formula  symmetry  method  result
Ca6GeO8  No. 225  DFT-PBEsol  Hill-averaged shear modulus GH 73.02 GPa; Hill-averaged Young's modulus 180.3 GPa; elastic tensor component C11 216.7 GPa; elastic tensor component C12 61.43 GPa; elastic tensor component C44 70.10 GPa
YTi2Mn3  P4/mmm  PET-OMat-S (machine-learned potential)  Hill-averaged shear modulus GH 39.01 GPa; Hill-averaged Young's modulus 100.1 GPa; elastic tensor component C11 142.9 GPa; elastic tensor component C12 45.38 GPa; elastic tensor component C13 51.57 GPa; elastic tensor component C33 112.9 GPa
ZrIr2Ga  No. 123  MACE-MPA-0 (machine-learned potential)  Hill-averaged shear modulus GH 75.34 GPa; Hill-averaged Young's modulus 201.0 GPa; elastic tensor component C11 303.5 GPa; elastic tensor component C12 165.5 GPa; elastic tensor component C13 164.2 GPa; elastic tensor component C33 236.8 GPa
RbMgBiCl6  P312  PET-OMAD-S (machine-learned potential)  Hill-averaged shear modulus GH 5.77 GPa; Hill-averaged Young's modulus 15.33 GPa; elastic tensor component C11 30.54 GPa; elastic tensor component C12 17.27 GPa; elastic tensor component C13 10.46 GPa; elastic tensor component C33 13.42 GPa